We ran HSE06 hybrid DFT on V_O near the a-Al₂O₃/a-In₃GaZn₂O₈ interface (a-Al₂O₃ side, 1.4 Å from interface 2, site with 3 Al nearest neighbors) (remark: one site in one model; a metastable level; includes a wider rearrangement of the stack; not converged with the cell's size; this method missed its lab check) and found that its transition level above valence band of amorphous In3GaZn2O8 (+1/0) is 2.23 eV, its transition level below conduction band of amorphous In3GaZn2O8 (+1/0) is 0.04 eV, its transition level above valence band of amorphous Al2O3 (+1/0) is 2.67 eV and its transition level below conduction band of amorphous Al2O3 (+1/0) is 2.77 eV. When V_O near the a-HfO₂/a-In₃GaZn₂O₈ interface (d = 2.5 Å from interface 1 into a-In₃GaZn₂O₈, first shell 3 In / 1 Zn) is calculated with HSE06 hybrid DFT (remark: one site in one model; one charge is only metastable; the glass itself may hold the carrier; a lower structure may be missing; this method missed its lab check), the transition level above valence band of amorphous In3GaZn2O8 (+2/+1) is 2.42 eV, the transition level below conduction band of amorphous In3GaZn2O8 (+2/+1) is -0.15 eV, the transition level above valence band of amorphous HfO2 (+2/+1) is 2.73 eV, the transition level below conduction band of amorphous HfO2 (+2/+1) is 2.82 eV, the transition level above valence band of amorphous In3GaZn2O8 (+2/0) is 2.28 eV and the transition level below conduction band of amorphous In3GaZn2O8 (+2/0) is -0.01 eV.